Computed values

crystal & case & theory & remark & adhesion energy between the two layers [J/m^2] \\
\hline
SnSe2 & atomically thin sheet, two layers, parallel, Se over Sn & PBE+D3(BJ) & - & 0.300 \\
WS2 & sheet, two layers, turned 180°, S over a hollow & PBE+D3(BJ) & - & 0.487 \\
BiSbSeTe2 & atomically thin sheet, two layers, parallel, Te over Te & SevenNet-l3i5+D3(BJ) (machine-learned potential) & - & 0.211 \\
GaS & sheet, two layers, parallel, S over S & r2SCAN+D3(BJ) & - & 0.171 \\
SbGaSe2S & atomically thin sheet, two layers, turned 180°, Se over S & DFT (LDA) & - & 0.111 \\
ordered InSe0.5S0.5 & atomically thin sheet, two layers, turned 180°, S over Se & PBE+D3(BJ) & - & 0.187 \\
ordered In0.5Ga0.5Se0.5Te0.5 & atomically thin sheet, two layers, parallel, Se over Te & rev-vdW-DF2 & doubtful: the differences between the cells may be largely numerical noise or rounding & 0.174 \\
VPO3 & sheet, two layers, turned 180°, O over O & DFT (LDA) & doubtful: it includes the strain energy of another functional's geometry & -1.427 \\